DFT results

[r2SCAN] hexagonal V6ScGe4Sb2 (space group P6/mmm): net magnetic moment = 0.05 μB/atom